Calculated properties

perovskite CaRuO3 by GGA-PBEsol → density of states within about 0.4 eV of the Fermi level 0.669 states/eV per atom, spin polarisation near the Fermi level -13.23 %, largest spin moment on one atom 0.632 μB